Calculated properties

1. AlGaInTe$_3$ in Cm, biaxially strained by +2.4% in the (001) plane, cell otherwise fixed: HSE06+D3 mean nearest-neighbor separation 2.636 Å, minimum first-shell distance around Te 2.638 Å, d$_{max}$ from Te to its first coordination shell 2.864 Å